Calculated properties

rock-salt MgO, -2% uniaxial strain along [001] by r2SCAN meta-GGA → E_strained − E_unstrained 3.409 meV/atom, uniaxial normal stress (compression negative) -6.275 GPa
tetragonal BaO2 in I4/mmm, +1.5% uniaxial strain along [001], other dimensions held by MACE-MPA-0 (machine-learned potential) → E_strained − E_unstrained 1.662 meV/atom, uniaxial normal stress (compression negative) 1.933 GPa
HfRuI6 in P-31m, -0.75% biaxial strain in the (0001) plane by PET-MAD-S 1.6+D3(BJ) (machine-learned potential) → E_strained − E_unstrained 0.404 meV/atom, mean biaxial stress (tension positive) -0.258 GPa
Ag5BrI4 in I4/mmm, #139, +1% biaxial strain in the (110) plane by GFN1-xTB (tight binding) → E_strained − E_unstrained 1.739 meV/atom, mean biaxial stress (tension positive) 0.965 GPa
Ga3AlNAs3 in Pm, -0.5% biaxial strain in the (001) plane by optB86b-vdW → E_strained − E_unstrained 0.571 meV/atom, mean biaxial stress (tension positive) -0.858 GPa
Y2Sc3In2N7 in R3m, #160, -4.5% biaxial strain in the (0001) plane by PET-OMat-S (machine-learned potential) → E_strained − E_unstrained 69.48 meV/atom, mean biaxial stress (tension positive) -20.77 GPa
Mg4ZnS3Se2 in R3m, #160, +0.5% biaxial strain in the (0001) plane by vdW-DF-cx → E_strained − E_unstrained 0.381 meV/atom, mean biaxial stress (tension positive) 0.515 GPa
TaNbMo6 in P4/mmm, #123, +2% biaxial strain in the (100) plane by PET-MAD-S 1.6 (machine-learned potential) → E_strained − E_unstrained 11.64 meV/atom, mean biaxial stress (tension positive) 5.530 GPa